DFT results

1. La₂O₂Te (space group P-3m1): HSE06 calculated electronic band gap 2.05 eV